formula	space group	case	theory	cell volume per atom [A^3/atom]
rhombohedral MgSnCl6	#148	-	r2SCAN-L	23.2
orthorhombic Cu2SiSe3	#44	at p = 1 GPa	HSEsol	20.0
trigonal Mg4SnZnO6	#164	-	DFT (PBEsol)	10.4
orthorhombic Cd2HgSeTe2	#44	-	r2SCAN+D3(BJ)	32.6